First-principles data

With MS-PBEl, we obtain for vanadium on the Co site in B20 CoSi in P213, no. 198 (1-in-16 replacement) (remark: doubtful: it includes the strain energy of another functional's geometry) a substitution energy of 1.46 eV.
With vdW-DF-C09, we obtain for Hg6AsP3Cl4 in P1, no. 1 (remark: doubtful: it includes the strain energy of another functional's geometry) an enthalpy of mixing ΔH_mix from the P-1 end members Hg3As2Cl2 and Hg3P2Cl2 of 4.126 meV per atom.
With r2SCAN meta-GGA, we obtain for Rb substituting for K in KGeTe3 in P-1 (1 in 6) an a of 7.361 Å, a unit-cell parameter b of 7.822 Å, a unit-cell parameter c of 8.034 Å, an average of the 7 shortest interatomic distances from the doping site of 3.845 Å and a change in cell volume per atom of 0.980 %.
With GAM, we obtain for neutral C in an interstitial position in Sc2As in P-62m, no. 189 (supercell of 27 atoms) an electronic DOS in a window of about ±0.4 eV centered on the Fermi energy of 0.944 states/eV per atom.
Calculations on SiTe in R-3m, no. 166 with r2SCAN+rVV10 yield a volume of 25.7 Å3/atom.
With HSE06 hybrid DFT, we obtain for the (010) surface of ScAgTe2O8 in Cmmm (7.1 Å film) a theoretical E_gap of 1.10 eV.
With HSE12s+SOC, we obtain for the (110) CaLi2Ge surface in Fm-3m, no. 225 (d_slab = 11.6 Å) (remark: doubtful: it includes the strain energy of another functional's geometry) a surface energy σ of 0.78 J/m2.
With HSE06 hybrid DFT, we obtain for Sb substituting for Zn (site 4 of 4) in HgZn2Te3 in Pm (1 in 8) a theoretical electronic gap between occupied and empty levels of 0.000 eV.
Calculations on I on the S site (site 2 of 2) in a sheet of MoW3S4Te4 (1-in-12 replacement) with r2SCAN meta-GGA yield a total spin magnetic moment of the cell of 1 Bohr magnetons and a maximum site-projected spin moment of 0.269 Bohr magnetons.
With r2SCAN meta-GGA, we obtain for GaPdBa in P63/mmc, no. 194 an a of 4.399 Å and a unit-cell parameter c of 9.774 Å.
Calculations on InCdAgS3 in Cm, no. 8 with GGA-PBEsol (remark: without LO-TO splitting) yield a highest phonon wavenumber at q = 0 (without LO–TO splitting) of 329 1/cm.
With GGA-PBEsol, we obtain for Cl substituting for O in La3SnO in R-3m (1 in 7) an electronic DOS in a window of about ±0.4 eV centered on the Fermi energy of 0.922 states/eV per atom.
With GGA-PBEsol, we obtain for a sheet of Ga4TeSeS2 an electron band mass of 0.21 m0.
With GGA-PBEsol, we obtain for the (110) CrWTa4 surface in P4/mmm, no. 123 (d_slab = 9.0 Å) a theoretical E_gap of 0.00 eV.
Calculations on a neutral Rb-site vacancy in RbCsH2 in Cmmm, no. 65 (referenced to the elemental phases, 32 atoms per supercell, biaxial ε∥ = +1.2% in (110)) with GGA-PBEsol yield a defect formation enthalpy ΔHf of 2.14 eV.
Calculations on the (11-20) Cu2AgSr surface in R3m, no. 160 (d_slab = 8.6 Å) with DFT-LDA yield an electron work function of 3.25 eV.
With optB88-vdW, we obtain for a neutral vanadium-site vacancy in Zn6CuV in P4/mmm, no. 123 (supercell of 32 atoms) an electronic DOS in a window of about ±0.4 eV centered on the Fermi energy of 0.374 states/eV per atom, an electron spin polarization in an energy window around EF of 10.15 %, a total spin magnetic moment of the cell of 1.375 Bohr magnetons and a maximum site-projected spin moment of 0.836 Bohr magnetons.
Calculations on Rb2Na4AsP in Pmm2 with HSE12s yield a volume of 30.8 Å3/atom.
Calculations on Zr on the Sc site in CuPt3Sc3Ge2 in P31m, no. 157 (1-in-9 replacement) with HSE06 hybrid DFT yield an electronic DOS in a window of about ±0.4 eV centered on the Fermi energy of 0.392 states/eV per atom.
Calculations on the (010) surface of Cd2HgZn2S5 in Cm (7.9 Å film) with r2SCAN meta-GGA yield a surface energy σ of 0.41 J/m2.
Calculations on ScAl2N3 in Cm with PET-OMAD-S (machine-learned potential) yield an enthalpy of formation of -1.51 eV per atom.
Calculations on the (010) Ga5Ge surface in Cmmm, no. 65 (d_slab = 11.9 Å) with DFT-LDA yield a surface energy σ of 0.72 J/m2.
Calculations on ThSe2Cl2 in C2/m, no. 12 with rVV10 yield a Hill-averaged shear modulus GH of 10.44 GPa, a VRH Young's modulus of 27.24 GPa and a Hill-averaged Poisson ratio of 0.304.
Calculations on a neutral Al-on-Sb antisite in In5AlP4Sb2 in Pmm2 (24-atom cell, from the pure elements) with GGA-PBEsol (remark: doubtful) yield a defect formation enthalpy ΔHf of 1.75 eV.
Calculations on the (11-20) surface of Ru2PtAg in R3m (6.8 Å film) with GGA-PBEsol yield an electron work function of 4.64 eV.
With SG4, we obtain for Y on the Ca site in Pd3MgCa2Sb4 in P-4m2, no. 115 (1-in-8 replacement) an electronic DOS in a window of about ±0.4 eV centered on the Fermi energy of 0.349 states/eV per atom.
Calculations on Zn on the Pt site in PtNbSi in Pnma, no. 62 (1-in-8 replacement) with AM05 yield an electronic DOS in a window of about ±0.4 eV centered on the Fermi energy of 0.507 states/eV per atom.
With r2SCAN meta-GGA, we obtain for Al substituting for Fe (site 1 of 4) in Fe2Co3 in P3m1 (6.25% Al) an electronic DOS in a window of about ±0.4 eV centered on the Fermi energy of 0.846 states/eV per atom, an electron spin polarization in an energy window around EF of -70.41 % and a maximum site-projected spin moment of 2.852 Bohr magnetons.
With PBEsol+SOC, we obtain for Li on the Si site in X1-Lu2SiO5 (1-in-4 replacement) a total spin magnetic moment of the cell of 2.99 Bohr magnetons, a maximum site-projected spin moment of 0.596 Bohr magnetons and a maximum magnitude of the site-projected orbital moment of 0.012 Bohr magnetons.
With GGA-PBEsol, we obtain for GaNi2Zr2Sb in I-42d, no. 122 a theoretical smallest direct gap of 0.617 eV.
With GGA-PBEsol, we obtain for A15 Mo3Si in Pm-3n a Hill-averaged Poisson ratio of 0.278, a speed of sound (longitudinal, polycrystalline) of 7.055 km s⁻¹, a transverse elastic wave velocity in the polycrystal of 3.910 km s⁻¹ and a Debye temperature ΘD from the average sound velocity of 533.5 K. Measurements on Mo3Si (Pm-3n) find a Debye temperature of 450 K.
Calculations on a neutral O vacancy in a sheet of CaO4Cl2 (28-atom cell) with HISS (remark: doubtful) yield an electron affinity of 0.74 eV.